First-principles data

Ru-Pd-Ga compound RuPdGa2 in Fm-3m | hybrid DFT (HSE06) | density of states within about 0.2 eV of the Fermi level 0.312 states/eV per atom | mean Fermi velocity 6.153 10⁵ m/s | shear modulus (Hill average) 65.61 GPa | Young's modulus (Hill average) 176.9 GPa | elastic constant C11 259.0 GPa | elastic constant C12 161.7 GPa
palladium nickel oxide PdNiO2 in R-3m, +1% equibiaxial strain in (0001) | DFT (r2SCAN) | density of states within about 0.2 eV of the Fermi level 0.598 states/eV per atom | mean Fermi velocity 3.047 10⁵ m/s | energy relative to the unstrained cell 2.160 meV/atom | mean in-plane stress, positive in tension 3.166 GPa